- Ru in P6₃/mmc, hexagonal, pair of substitutional aluminum (replacing ruthenium) and interstitial boron atoms, 96-site supercell, 2.10 Å apart, sharing 2 host neighbours, B beside 5 Ru: DFT (r2SCAN) V_rel(pair) − ΣV_rel(isolated defects) -0.6 Å3, largest shift in position of any host atom 0.13 Å, Al Bader charge 2.08 e, shortest aluminum-ruthenium distance 2.53 Å, distance of the aluminum atom from its nominal lattice position 0.20 Å, B Bader charge -0.40 e